r²SCAN+rVV10 predicts that Rb3ScSb2Te6 (space group C2/m) has an electron occupation of the 4p subshell per rubidium atom of 6.0, a centroid of the occupied Rb 4p PDOS (E_VBM = 0) of -11.52 eV, an electron occupation of the 3d subshell per scandium atom of 1.6, a centroid of the occupied Sc 3d PDOS (E_VBM = 0) of -1.78 eV, an electron occupation of the 5s subshell per antimony atom of 2.0 and a centroid of the occupied Sb 5s PDOS (E_VBM = 0) of -8.37 eV.
r²SCAN+rVV10 gives C4H10CuN12 (space group P21/c) an electron occupation of the 3d subshell per copper atom of 9.3, a centroid of the occupied Cu 3d PDOS (E_VBM = 0) of -2.43 eV, an electron occupation of the 2p subshell per carbon atom of 2.6, a centroid of the occupied C 2p PDOS (E_VBM = 0) of -5.81 eV, an electron occupation of the 2p subshell per nitrogen atom of 3.4 and a centroid of the occupied N 2p PDOS (E_VBM = 0) of -5.01 eV.
r2SCAN meta-GGA predicts that Ba2HCl2F (space group P4/nmm) has an electron occupation of the 2p subshell per fluorine atom of 5.8 and a centroid of the occupied F 2p PDOS (E_VBM = 0) of -3.63 eV.
r2SCAN meta-GGA gives V2P (space group Pnma) an electron occupation of the 3d subshell per vanadium atom of 4.1, a centre of gravity of the occupied V 3d states with respect to the Fermi energy of -2.41 eV, an electron occupation of the 3p subshell per phosphorus atom of 3.7 and a centre of gravity of the occupied P 3p states with respect to the Fermi energy of -5.31 eV.
r2SCAN meta-GGA predicts that Ag2Au3Ga2 (space group C2/m) has an electron occupation of the 4p subshell per gallium atom of 2.4 and a centre of gravity of the occupied Ga 4p states with respect to the Fermi energy of -3.97 eV.
r2SCAN meta-GGA gives RbIO4 (space group I41/a) an electron occupation of the 4p subshell per rubidium atom of 6.0, a centroid of the occupied Rb 4p PDOS (E_VBM = 0) of -7.17 eV, an electron occupation of the 5p subshell per iodine atom of 1.6, a centroid of the occupied I 5p PDOS (E_VBM = 0) of -4.36 eV, an electron occupation of the 2p subshell per oxygen atom of 4.9 and a centroid of the occupied O 2p PDOS (E_VBM = 0) of -1.33 eV.
r2SCAN meta-GGA gives Fe2AlGe (iron aluminum germanide) (space group Fm-3m) an electron occupation of the 4p subshell per germanium atom of 2.9 and a centre of gravity of the occupied Ge 4p states with respect to the Fermi energy of -4.79 eV.
r²SCAN+rVV10 predicts that CaPb2Sn3Te6 (calcium lead tin telluride) (space group C2/m) has an electron occupation of the 5s subshell per tellurium atom of 1.8, a centroid of the occupied Te 5s PDOS (E_VBM = 0) of -11.11 eV, an electron occupation of the 5p subshell per tellurium atom of 4.5 and a centroid of the occupied Te 5p PDOS (E_VBM = 0) of -2.46 eV.